DFT results

Task: estimate the DFT (r2SCAN) result for PtNi (R$\bar{3}$m).
Answer: density 15.74 g/cm³, energy above competing phases 20 meV/atom, cohesive energy 5.28 eV/atom and states at Fermi level 0.61 per eV per atom

Q: What does DFT (r2SCAN) give for Cd3NiCr8S16 (Cc)?
A: The density is 4.19 g/cm³, the energy above competing phases is 18 meV/atom and the cohesive energy is 3.93 eV/atom.

Task: estimate the DFT (r2SCAN) result for In$_3$Pt$_2$Hf (R3m).
Answer: density 11.60 g/cm³, energy above competing phases 39 meV/atom, cohesive energy 4.86 eV/atom and states at Fermi level 0.56 per eV per atom

Task: estimate the DFT (r2SCAN) result for Co$_2$Mo$_3$Ti$_5$Zr$_{18}$ (P$\bar{6}$m2).
Answer: density 6.60 g/cm³, energy above competing phases 60 meV/atom, cohesive energy 5.46 eV/atom and states at Fermi level 1.14 per eV per atom

Task: estimate the DFT (r2SCAN) result for In2Ge (P3m1).
Answer: density 6.38 g/cm³, cohesive energy 2.88 eV/atom and states at Fermi level 0.29 per eV per atom

Q: What does DFT (r2SCAN) give for LiK$_2$Sb$_3$O$_9$ (Pnn2)?
A: The density is 4.62 g/cm³, the energy above competing phases is 34 meV/atom and the cohesive energy is 4.18 eV/atom.

Q: What does DFT (r2SCAN) give for RuTbO$_4$ (P2$_1$/c)?
A: The density is 7.45 g/cm³ and the energy above competing phases is -35 meV/atom.

Task: estimate the r²SCAN+rVV10 result for InCu$_5$Te$_4$ (P1).
Answer: density 6.79 g/cm³, energy above competing phases 32 meV/atom, cohesive energy 3.47 eV/atom and states at Fermi level 0.10 per eV per atom

Q: What does DFT (r2SCAN) give for MnCoGa6 (Cmmm)?
A: The density is 6.95 g/cm³, the energy above competing phases is 29 meV/atom, the cohesive energy is 3.27 eV/atom and the states at Fermi level is 0.15 per eV per atom.

Task: estimate the DFT (r2SCAN) result for HfPtIn (F-43m).
Answer: density 12.55 g/cm³, energy above competing phases 55 meV/atom, cohesive energy 5.65 eV/atom and states at Fermi level 1.67 per eV per atom

Task: estimate the DFT (r2SCAN) result for Mn4IrGa (P21/m).
Answer: density 9.50 g/cm³, energy above competing phases 14 meV/atom, cohesive energy 4.12 eV/atom and states at Fermi level 0.38 per eV per atom

Task: estimate the DFT (r2SCAN) result for Mg2Zn2SiN4 (Pbca) (no spin).
Answer: density 4.35 g/cm³ and cohesive energy 4.09 eV/atom